{"formula": "single-layer MoS₂ in which S has been replaced by F at a density of 1.4 per square nanometre", "case": "recoil ejection of MoF from the surface, whole-group outward normal kick of MoF (shared ligands counted), surface bonds 5 Mo-S + 2 F-Mo, Mo depth 1.58 Å below the highest atom, 1.40 nm² cell at 0 K", "xc": "r²SCAN", "mean Bader charge on the bonded S neighbors before the kick [e]": -0.56}